[PBEsol] Cu substituting for Si at the (103)[010] symmetric tilt grain boundary in C11b MoSi2, one solute atom per 0.99 nm² (remark: not checked against measurements): minimum segregation energy over all sites, relative to a substitutional site in bulk MoSi2 (negative if bound) = -1.07 eV
[r2SCAN] Sb substituting for Si at the tetragonal MoSi2(110)/Ta-terminated WC-type TaN(0001) coincidence interface, substitutional solute on the Si sublattice at 1.0 Å from the interfacial plane, 0.71 nm² per solute, 4:9 supercell matching, rotation 0.1°, in-plane strain in TaN of 2.8% and 2.5% (remark: not checked against measurements; an idealized interface, with no sites tried inside the TaN): segregation energy E_seg (zero: solute substituting in bulk MoSi2, negative: bound) = -0.25 eV
[r2SCAN] Ru-for-Mo substitution at the CSL interface of tetragonal MoSi2(110) and TiN(111) (Ti-terminated), 1 solute per 0.71 nm², 4:9 surface unit cell match, twist angle 0.1°, TiN strain 0.9% and 0.6% (remark: not checked against measurements; an idealized interface, with no sites tried inside the TiN): minimum segregation energy over all sites, relative to a substitutional site in bulk MoSi2 (negative if bound) = -0.84 eV
[PBEsol] Mn substituting for Si at the coincidence interface of tetragonal MoSi2(110) with Si-terminated 3C-SiC(111), one solute atom per 0.71 nm², matched at 4:9 surface cells, rotated by 0.1°, SiC strained by -2% and -2.3% (remark: not checked against measurements; an idealized interface, with no sites tried inside the SiC): minimum segregation energy over all sites, relative to a substitutional site in bulk MoSi2 (negative if bound) = -1.22 eV